AbC BcA-stacked HfSSe/HfSe2 heterobilayer with HfSSe on top, ordered Se-Hf-S from the bottom, stacking listed bottom to top, anions in uppercase, layers strained to a common in-plane lattice constant by HSE06-D3(BJ) on r2SCAN+rVV10 geometries (remark: not checked against measurements) → electrostatic potential difference (vacuum above minus vacuum below) 61.7 mV
bilayer of GaSe-type GaInSe2 (Se-Ga-In-Se from the bottom) in AbbA AbbA stacking, atomic planes listed from the bottom, A/B/C for anions and a/b/c for cations by HSE06-D3(BJ) on r2SCAN+rVV10 geometries (remark: not checked against measurements) → electrostatic potential difference (vacuum above minus vacuum below) -468.2 mV
AbC BcA-stacked SnSSe/SnSe2 heterobilayer with SnSSe on top, ordered Se-Sn-S from the bottom, stacking listed bottom to top, anions in uppercase, layers strained to a common in-plane lattice constant by rev-vdW-DF2 (remark: not checked against measurements) → electrostatic potential difference (vacuum above minus vacuum below) -332.1 mV, interlayer shear phonon frequency with the layers treated as rigid 12.8 cm-1, rigid-layer breathing mode frequency 26.7 cm-1